Computed values

r2SCAN+U gives orthorhombic CrVO4 (Cmcm) a r2SCAN+U full-QHA orientation-averaged linear expansion coefficient α_L(300 K) of 4.4 ppm/°C and a percentage of the positive CTE contribution offset by negative-Grüneisen modes at 300 K (r2SCAN+U) of 4 %.
r2SCAN+U gives monoclinic Ni2Mn3O8 (C2/m, #12) a r2SCAN+U full-QHA orientation-averaged linear expansion coefficient α_L(300 K) of 6.6 ppm/°C and a percentage of the positive CTE contribution offset by negative-Grüneisen modes at 300 K (r2SCAN+U) of 1 %.
r2SCAN+U predicts that Mg2MnWO6 (R3) has a r2SCAN+U full-QHA orientation-averaged linear expansion coefficient α_L(300 K) of 10.6 ppm/°C and a percentage of the positive CTE contribution offset by negative-Grüneisen modes at 300 K (r2SCAN+U) of 0.00 %.
r2SCAN+U gives tetragonal GaMoO4 (I4_1md, #109) a r2SCAN+U full-QHA orientation-averaged linear expansion coefficient α_L(300 K) of 4.8 ppm/°C and a percentage of the positive CTE contribution offset by negative-Grüneisen modes at 300 K (r2SCAN+U) of 0.00 %.